Calculated properties

ωB97M(2)//PBE0-D3(BJ) predicts that the gas-phase reaction PdCl2(cod) → PdCl(cod) + Cl (cod: 1,5-cyclooctadiene) (remark: not checked against measurements) has a bond dissociation enthalpy at 298 K of 293.9 kJ/mol.
RPBE + transition-state theory with r2SCAN vibrations gives zirconium monosilicide (ZrSi) (Cmcm) (exactly stoichiometric) (remark: the same calculation in r2SCAN missed its lab check on diffusion in compounds; a lower path may exist) a Arrhenius activation energy at 300 °C of the net-transport (not tracer) diffusivity of whole formula units (along b) of 6.35 eV, a log10 of the net-transport (not tracer) diffusivity of whole formula units in cm²/s at 100 °C (along b) of -84.4, a log10 of the net-transport (not tracer) diffusivity of whole formula units in cm²/s at 300 °C (along b) of -54.5 and a log10 of the net-transport (not tracer) diffusivity of whole formula units in cm²/s at 400 °C (along b) of -46.2.
PBE0-D3(BJ)//ωB97X-D3(BJ) predicts that Br⁻ formation from gaseous SiCl3Br by electron-induced ion-pair dissociation, leaving SiCl3⁺ (remark: not checked against measurements) has a thermochemical threshold energy at 0 K of 8.52 eV.
scalar-relativistic r2SCAN predicts that the isolated neutral Ne–Hg diatomic system (lowest state found, E(AB) − E(A) − E(B)) (remark: not checked against measurements) has an interaction energy (2 Å apart) of 1.865 eV, an interaction energy (2.2 Å apart) of 0.893 eV, an interaction energy (2.4 Å apart) of 0.422 eV, an interaction energy (2.6 Å apart) of 0.192 eV, an interaction energy (2.8 Å apart) of 0.080 eV and an interaction energy (3 Å apart) of 0.026 eV.
r2SCAN ΔSCF on r2SCAN+rVV10 geometries predicts that a surface Ir atom (bonded to 9 Ir, and to O and Ru of the adsorbate; 0.1 Å above the adsorbate-free surface's top heavy atom) beside reacted RuO4 (split into O3Ru (on Ir) and O (on Ir)) on adsorbate-free Ir(111) (areal coverage of 0.98 per square nanometer) (remark: its lab check passed, but had no case like this; other products may be lower) has a core-level Ir 4f7/2 binding energy (from the Fermi level, calibrated to one measured line) of 60.70 eV, a core-level Ir 4f7/2 binding-energy shift (relative to the substrate's own line) of -0.10 eV, an initial-state part of the Ir 4f7/2 shift (relative to the substrate's own line) of -0.15 eV and a final-state (screening) part of the Ir 4f7/2 shift (relative to the substrate's own line) of 0.05 eV.
r2SCAN on HSE06 geometries gives Zn_Ga–Sn_In in indium gallium zinc oxide (InGaZnO4) (P2/m) (Ga and Zn ordered in rows, charge +1, spin 1/2, on the In site with 6 O at a mean 2.19 Å, about Cs symmetry, nucleus: Sn with 6 O at 2.07 to 2.11 Å, part of the defect, 5.81 Å from the atom with the most spin) a net spin on the atom (in its Voronoi cell) of 0.000 electrons.
GGA-PBEsol gives the band of the bend of NH bonded to two Si (the 2nd highest in wavenumber of 4 such; one mode per cell) at the reacting site after the step N-H* + Si(nPr)Cl3 → N-Si(nPr)Cl2* + HCl on (0001) face of beta-Si3N4 carrying 6.0 NH2 sites and 6.0 NH sites per nm² (1.5 nm² surface cell) (remark: not checked against measurements; the product may have lower forms; rough, from few k-points) an infrared intensity (per cell, summed over both in-plane directions) of 180 km/mol.
HSE predicts that Ga_Si–Al_Si in elemental silicon (Si) (lowest-energy structure taken separately for each charge) (remark: the pair may not be bound) has a transition level above valence band (-1/-2) of 0.96 eV, a pressure coefficient of the transition level's height above the valence band (-1/-2) of -4 meV/GPa and a pressure coefficient of the transition level's depth below the conduction band (-1/-2) of -14 meV/GPa.
ωB97X-D3(BJ) predicts that the product complex of the gas-phase reaction Hf(CH3O)(MeCp)2(CH3) + SiH3OH → Hf(OSiH3)(MeCp)2(CH3) + CH3OH (singlet; second reactant: a molecular model of a lone silanol, in its smallest model; surface modeled: silica) has a Hf-O distance (bond that the reaction breaks) of 3.95 Å, a Hf-O Mayer bond order (bond that the reaction breaks) of 0.04, a H-O distance (bond that the reaction breaks) of 1.85 Å, a H-O Mayer bond order (bond that the reaction breaks) of 0.05, a Hf-O distance (bond that the reaction forms) of 2.01 Å and a Hf-O Mayer bond order (bond that the reaction forms) of 0.77.
optB88-vdW//r2SCAN+rVV10 gives bis(ethylcyclopentadienyl)ruthenium adsorbed on a full inhibitor layer of 1,2,4-triazole (bound by triazole + OH* → C2H2N3* + H2O; 3.4 per nm²) on amorphous SiO2 with 4.1 OH per 100 Å² of surface (surface cell area 1.45 nm²) (remark: not checked against measurements; one patch of a glass that a learned potential made; the slab has a lower form) a molecular adsorption energy (negative if bound) of -1.02 eV.
r²SCAN predicts that an O atom (neighbours Zn at 1.91 Å (which has 4 O), Zn at 2.00 Å (4 O), In at 2.15 Å (5 O), In at 2.27 Å (4 O); 2.49 Å from the defect) at an O vacancy holding one H (charge 0; as H on metal; the missing O was bonded to 1 In and 3 Zn; nearest metals In at 1.9 Å, Zn at 1.9 Å, In at 2.4 Å, In at 2.6 Å and Zn at 3.2 Å) in amorphous indium zinc oxide with an atomic In:Zn ratio of 1:2 (remark: not checked against measurements; a learned potential made the glass; it may ionize in a larger cell; this form is never the stable one in HSE06) has an isotropic ¹⁷O hyperfine coupling of -63.3 MHz, a principal ¹⁷O hyperfine value (smallest in size) of -49.8 MHz, a principal ¹⁷O hyperfine value (middle in size) of -50.1 MHz and a principal ¹⁷O hyperfine value (largest in size) of -90.1 MHz.
r2SCAN+rVV10//rev-vdW-DF2 predicts that the reaction 3/2 [RhCl(CO)2]2(g) + 11/4 Si2H6(g) → Rh3Si4(s) + 3/2 SiCl2(g) + 6 CO(g) + 33/4 H2(g) (remark: this method missed its lab check, putting depositions too far uphill) has an electronic reaction energy of -0.85 eV, a reaction free energy with each gas at 1 bar (200 °C) of -8.19 eV, a reaction free energy with each gas at 1 bar (300 °C) of -9.57 eV and a reaction free energy with each gas at 1 bar (400 °C) of -10.94 eV.
r2SCAN ΔSCF gives O_Se–N_Se in 2H-tungsten(IV) selenide (P63/mmc) (2H polytype, at the measured lattice, charge -1, atom: N with 3 W at 2.02 Å and 1 O at 2.40 Å, part of the defect) (remark: such values missed their lab check) a core-level N 1s binding-energy shift (relative to N on Se's site at charge -1) of -0.11 eV, an initial-state part of the N 1s shift (relative to N on Se's site at charge -1) of -0.17 eV and a final-state (screening) part of the N 1s shift (relative to N on Se's site at charge -1) of 0.06 eV.
HISS predicts that a silicon dangling bond with three silicon back bonds near the interface of lanthanum-doped HfO2 on SiO2/Si(001) (0.7 Å deep in Si, interface 1, top SiO2/Si(001) interface) (remark: one site in one model; the same calculation in HSE06 failed its lab check) has an effective correlation energy U (charge 0) of 1.09 eV.
ωB97M-V//PBE0-D3(BJ) in PySCF gives the gas-phase reaction SiHCl3 → SiCl2 + HCl (remark: this method missed its lab check on main-group barriers) an activation enthalpy at 298 K (one step) of 290.2 kJ/mol.
ωB97M-V/C-PCM//B3LYP-D4 gives Si–Si bond rupture in aqueous medium with HF as the etching species (silicon represented by the cluster SiF3–SiH3) (3 additional explicit water molecules, 1 M etchant, associative mechanism) (remark: this method missed its lab check; a lower path may exist) a Gibbs energy barrier at 25 °C (largest rise from the reactants or any minimum reached first) of 114.2 kJ/mol and a log10 of the Eyring rate per bond in s⁻¹ (25 °C, 1 mol/L of etchant) of -7.2.
HISS gives interstitial O2 in a-InGaZnO with In:Ga:Zn = 5:1:3 (remark: a learned potential made the glass; not checked against measurements, and a related check on crystals missed; the sites that gave a value needn't be typical) a standard deviation over sites beside voids of the transition level (0/-2) of 0.38 eV.
DD-RSH-CAM gives Mo_Nb in B-diniobium pentoxide a zero phonon line (hole capture at charge 0) of 3.29 eV, a relaxation energy (hole capture at charge 0) of 1.22 eV, a mean phonon energy (hole capture at charge 0) of 84 meV, a lower bound on the Huang Rhys factor (hole capture at charge 0) of 14.7, a classical barrier to nonradiative capture (hole capture at charge 0) of 0.87 eV and an emission peak if radiative (hole capture at charge 0) of 2.07 eV.
LC-ωPBE-D3(BJ)/SMD//B3LYP-D4 predicts that H3PO4-mediated Si–N bond cleavage in the SiF3-N(SiH3)2 cluster model of SiN_x in water (3 additional explicit water molecules, 1 M etchant, associative mechanism) (remark: this method missed its lab check; ωB97M-V's Si-N barriers are far below those from measured etch rates) has a Gibbs energy barrier at 25 °C (largest rise from the reactants or any minimum reached first) of 36.0 kJ/mol and a log10 of the Eyring rate per bond in s⁻¹ (25 °C, 1 mol/L of etchant) of 6.5.
GGA-PBEsol gives Pd3NaO4 (Pm-3n) (structure optimized with r2SCAN) a mean Fermi velocity of 2.93 ×10⁵ m/s.
r2SCAN+rVV10 predicts that a free-standing (0001) film of 4 cation layers cut from hexagonal (P-3m1) La2O3 (hkl for a 3.9 × 3.9 × 6.1 Å cell, 2×2 in-plane cell, +5 H2O per face per 53 Å²) (remark: this method missed its lab check; the film left that phase as it relaxed, and what it became depends on the search; the phase may yet survive in DFT) has an energy change from the bare film (per H2O taken up, negative if favorable) of -1.359 eV.
RPBE gives lithium metaniobate (LiNbO3) (R3c) (structure type LiNbO3, shear plane (11-20), shear direction [1-100], other σ_ij = 0) a true shear stress (at 1.4% shear strain) of 0.65 GPa, a true shear stress (at 3.5% shear strain) of 1.62 GPa, a true shear stress (at 7% shear strain) of 3.20 GPa, a true shear stress (at 10.5% shear strain) of 4.25 GPa, a true shear stress (at 12.2% shear strain) of 4.53 GPa and a true shear stress (at 14% shear strain) of 4.56 GPa.
r2SCAN+rVV10 predicts that the reaction Ta(NMe2)5 → Ta(NMe2)4* + NMe2* (Ta(NMe2)5 = pentakis(dimethylamido)tantalum) on clean copper (111) surface (surface cell area 0.88 nm²) (remark: crowded by its periodic images) has a Ta-N distance at the transition state (a bond that the reaction breaks) of 2.98 Å and a lower bound on the transition state's imaginary frequency of 156 cm-1.
harmonic transition-state theory on optB88-vdW//rev-vdW-DF2 gives CH2C* → CHC* + H* on Al/Ni-terminated NiAl(110) (remark: the same calculation in rev-vdW-DF2 missed its lab check on barriers) a log10 of the forward rate constant in s⁻¹ (200 °C) of 4.2, a log10 of the forward rate constant in s⁻¹ (300 °C) of 5.7, a log10 of the forward rate constant in s⁻¹ (400 °C) of 6.7 and a log10 of the backward rate constant in s⁻¹ (300 °C, per site at unit coverages) of 6.5.